| Formula | Symmetry | System | Functional | Result | lab value |
|---|---|---|---|---|---|
| rock salt TlBr | Fm-3m | - | PBE+SOC | hole conductivity effective mass (directional harmonic mean) 0.439 m₀ | TlBr (cubic, Pm-3m): hole mass 0.7 m_e (polaron) |
| AgAlTe2 | Pm | +3% uniaxial strain along [100] | GGA-PBEsol | a-axis length 7.631 Å; lattice parameter b 7.800 Å; cell parameter along the c axis 7.280 Å; crystallographic density D_x 5.980 g/cm3; average distance from each atom to its closest neighbor 2.703 Å; distance from tellurium to the closest atom in its first coordination shell 2.719 Å | - |
| YCl3 | P63/m | uniaxial [0001] strain of -0.8% | HSE06@PBE | calculated band gap E_g 5.40 eV | - |
| AlIn5N6 | Cm | - | PET-MAD-S 1.6 (machine-learned potential) | average volume per atom 14.6 Å³ per atom | - |